[SevenNet-0 (machine-learned potential)] HfRe (space group Pm-3m) (remark: without LO-TO splitting): highest zone-center phonon = 108 cm⁻¹
[r2SCAN] Ga4PN2Sb (space group Pm) (remark: without LO-TO splitting): highest zone-center phonon = 573 cm⁻¹
[PBEsol] Sr2CuZn (space group R3m), +2.4% axial strain in the [11-20] direction (remark: without LO-TO splitting): highest zone-center phonon = 177 cm⁻¹
[r²SCAN+D3(BJ)] InSbSe3 (space group Cmc2_1), +1.5% axial strain in the [100] direction (remark: without LO-TO splitting): highest zone-center phonon = 223 cm⁻¹